Simulation summary

Within PBEsol + transition-state theory with r2SCAN vibrations, Pd2Si [P-62m] (0.2 at.% excess Si) (remark: the same calculation in r2SCAN missed its lab check on diffusion in compounds; the vibrations may not be converged with the k-points; the crystal distorts easily, so it may depend on the cell; may be far off, as the crystal is nearly unstable; a lower path may exist) is found to have a base-10 logarithm of the formula-unit diffusion coefficient for net, non-tracer transport parallel to c, in cm²/s, at 100 °C of -24.8, a base-10 logarithm of the formula-unit diffusion coefficient for net, non-tracer transport parallel to c, in cm²/s, at 300 °C of -17.1 and a base-10 logarithm of the formula-unit diffusion coefficient for net, non-tracer transport parallel to c, in cm²/s, at 400 °C of -15.0.